Computed values

Hf3 Si4 Ta4 Ti1 (#38), -1% biaxial strain in the (001) plane by DFT-HSE06 → volume per atom 16.6 Å³ per atom
Sn1 Ti6 Zn1 (#123), -3% uniaxial strain along [001] by MACE-MPA-0 (machine-learned potential) → volume per atom 17.0 Å³ per atom
YZn2Al (P63/mmc) by r2SCAN+SOC → volume per atom 18.9 Å³ per atom
Nb3GaC2 (P63/mmc) by PET-OMAD-S (machine-learned potential) → volume per atom 13.2 Å³ per atom
Al3 Hf3 Pd2 (#189), -3% uniaxial strain along [1-100] by PET-MAD-S 1.6 (machine-learned potential) → volume per atom 18.0 Å³ per atom
Cu1 Ni1 O2 (#98) by DFT-PBEsol → volume per atom 10.1 Å³ per atom
Ti6Co4Si3Ge3 (Amm2) by DFT-r2SCAN → volume per atom 13.9 Å³ per atom
Hg4 Mg2 Pb1 Se7 (#160), at 1 GPa by DFT-PBEsol → volume per atom 28.8 Å³ per atom
Ba1 Cr1 O8 S2 (#148) by MACE-MPA-0 (machine-learned potential) → volume per atom 13.9 Å³ per atom
As2 B1 Ga3 P1 Sb1 (#1) by DFT-r2SCAN → volume per atom 20.8 Å³ per atom
W4BC (P2/c) by DFT-PBEsol → volume per atom 12.6 Å³ per atom
Nb4 Ta1 (#12) by MACE-MPA-0 (machine-learned potential) → volume per atom 18.3 Å³ per atom
Ge2 H2 S3 (#148), +1.5% biaxial strain in the (0001) plane by SevenNet-l3i5+D3(BJ) (machine-learned potential) (remark: doubtful: it relaxed to a cell whose proportions differ from the given one's by over 8%) → volume per atom 20.1 Å³ per atom
Co2Ag3Cu3 (Amm2) by EAM (force field) → volume per atom 13.9 Å³ per atom
SnSi6C2Ge5 (R3m), at 1.5 GPa by DFT-PBEsol → volume per atom 18.5 Å³ per atom
Sc3Hf2N4 (R-3m), -1% uniaxial strain along [0001] by DFT-HSE06 → volume per atom 12.8 Å³ per atom